Simulation summary

Task: estimate the PBE0-1/3 result for a bromine-on-chlorine substitution (site 1 of 3) in WCl4 in C2/m (1 in 24) (remark: doubtful).
Answer: theoretical widest gap in the density of states around EF 2.361 eV

Q: What does DD-r2SCANH give for Al substituting for Sc (site 2 of 2) in LaY3Sc4O12 in Pm (1 in 8)?
A: The theoretical widest gap in the density of states around EF is 7.057 eV and the theoretical energy gap between occupied and unoccupied states is 7.057 eV.